DFT results

hybrid DFT (HSE06) predicts that the (10-10) surface of Ag$_2$Mg$_2$Sn$_2$Sr (space group R-3m) (4.1 Å thick film) (remark: doubtful) has a density of states within about 0.2 eV of the Fermi energy of 0.290 states/eV per atom.
DFT (LDA) predicts that the (001) surface of MoTi$_2$ (space group I4/mmm) (14.1 Å thick film) has a density of states within about 0.2 eV of the Fermi energy of 1.649 states/eV per atom.
DFT-PBEsol predicts that a (001) film of Fe3Co4 (about 10 Å thick ({100} on the underlying cubic axes), with Mn for the outermost Co) has a density of states within about 0.2 eV of the Fermi energy of 0.583 states/eV per atom, a spin polarization ratio near the Fermi energy of -32.11 % and a maximum site-projected spin moment of 3.620 Bohr magnetons.
r2SCAN+SOC gives the (110) surface of Pt$_5$Rh (space group P4/mmm) (7.8 Å thick film) (remark: doubtful) a density of states within about 0.2 eV of the Fermi energy of 1.550 states/eV per atom.